Simulation summary

orthorhombic zinc silicon phosphide (ZnSiP₂) (space group Pna2₁); HSE06 hybrid DFT; a-axis lattice constant 6.474 Å; cell length b 7.606 Å; length of lattice vector c 6.215 Å; volumetric mass density 3.373 g cm⁻³; avg. NN distance rNN 2.275 Å; vs experimental value: ZnSiP2 (chalcopyrite, I-42d): density = 3.35 g/cm³ (pycnometric)
ScAu2Sb (space group I4/mmm); r2SCAN meta-GGA; a-axis lattice constant 4.231 Å; length of lattice vector c 8.901 Å; volumetric mass density 11.69 g cm⁻³; avg. NN distance rNN 2.992 Å
orthorhombic Ba₂CuO₃ (space group Immm), under uniaxial strain of +1% in the [001] direction; r2SCAN meta-GGA; a-axis lattice constant 3.788 Å; cell length b 4.105 Å; length of lattice vector c 13.18 Å; volumetric mass density 6.256 g cm⁻³; avg. NN distance rNN 2.201 Å; minimum distance from Cu to its nearest neighbors 1.923 Å
hexagonal MnAu₅ (space group P6̄2m); r2SCAN meta-GGA; a-axis lattice constant 5.000 Å; length of lattice vector c 4.778 Å; volumetric mass density 16.69 g cm⁻³; avg. NN distance rNN 2.858 Å; minimum distance from Mn to its nearest neighbors 2.887 Å; maximum first-shell Mn–neighbour separation r_max 2.894 Å